crystal, space group, system, functional, remark, result
1T-TiS2, -, "neutral sulfur vacancy, simulation box of 27 atoms", PBE+D3(BJ), doubtful, N(E) within ~0.4 eV of EF 0.346 states/eV per atom
L21 AlRu2Nb, -, "neutral aluminum-on-ruthenium antisite defect, simulation box of 32 atoms", PBE, doubtful, N(E) within ~0.4 eV of EF 0.191 states/eV per atom
hexagonal MoW2NbS8, P-6m2, "neutral sulfur vacancy (site 2 of 4), simulation box of 36 atoms", LDA, -, N(E) within ~0.4 eV of EF 0.213 states/eV per atom
monoclinic TiZrHf2Si8, Pm, -, PBEsol, -, N(E) within ~0.4 eV of EF 0.244 states/eV per atom
tetragonal AlRe2, I4/mmm, -, revPBE, -, N(E) within ~0.4 eV of EF 0.431 states/eV per atom
rhombohedral Nb3CP2, R32, "neutral oxygen interstitial, simulation box of 24 atoms", RPBE, -, N(E) within ~0.4 eV of EF 0.468 states/eV per atom
hexagonal PbTaS2, P63/mmc, "neutral lead-on-sulfur antisite defect, simulation box of 32 atoms", r2SCAN, -, N(E) within ~0.4 eV of EF 0.344 states/eV per atom
trigonal Al4Ti8CN3, P-3m1, "gallium substitutional on aluminum (site 1 of 2), 8.33% Ga doping", r2SCAN, -, N(E) within ~0.4 eV of EF 0.419 states/eV per atom
trigonal VWS3Se, P3m1, "tellurium substitutional on selenium, 1 of 4 replaced", r2SCAN, -, N(E) within ~0.4 eV of EF 0.147 states/eV per atom; spin polarisation in the vicinity of the Fermi level -37.27 %; net μ_spin per cell 3.703 μB; largest on-site spin moment 0.863 μB
CaNi4PbSi2, P-6m2, "neutral Si-on-Pb antisite, 32-atom cell", PBE, -, N(E) within ~0.4 eV of EF 0.597 states/eV per atom
orthorhombic Ni3CoSi8, Cmmm, -, r2SCAN, -, N(E) within ~0.4 eV of EF 0.160 states/eV per atom
trigonal MoNbS3Se, P3m1, "chlorine substitutional on sulfur (site 2 of 6), 5.56% Cl doping", r2SCAN+D3(BJ), -, N(E) within ~0.4 eV of EF 0.471 states/eV per atom